compound  space group  case  method  remark  isotropic hyperfine interaction with the ²⁹Si nucleus [MHz]  ²⁹Si dipolar hyperfine coupling T (A∥ = a_iso + 2T) [MHz]
diamond cubic silicon  Fd-3m  defect pair of a substitutional Al dopant and a Co interstitial defect (Al_Si–Co_i), charge 0, spin 1, about C3v symmetry, nucleus: Si with 3 Si at 2.35 Å, 1 Al at 2.47 Å and 1 Co at 2.70 Å, 2.7 Å from the atom with the most spin, mean of 3 alike  HSE06 hybrid DFT  the isotropic part lacks core polarization  -15.1  -0.69